First-principles data

- Al7AsSb6 (R3m): PET-MAD-S 1.6 (machine-learned potential) (remark: without LO-TO splitting) top zone-centre optical mode 354 cm-1
- NaCuS (P63/mmc): LDA hole conductivity effective mass (directional harmonic mean) 0.201 mₑ, GH 30.08 GPa, Hill-averaged Young's modulus 76.94 GPa, elastic tensor component C11 166.1 GPa, elastic tensor component C12 80.00 GPa